DFT results

Calculations on R-3m GeSb2Te4(0001) on C2/c Ta2O5(100) with r2SCAN+rVV10 with HSE06 band edges yield a VBO (GeSb2Te4 − Ta2O5) of 4.25 eV. Calculations on the cubic ZnSe(110)/cubic GaAs(110) heterojunction with r2SCAN+rVV10 yield a VBO (ZnSe − GaAs) of -0.85 eV. When the interface of GaAs with ZnSe is measured, the valence band offset is 0.96 eV (GaAs's edge is the higher, (110) face, crystalline ZnSe deposited on hot GaAs(110), photoemission).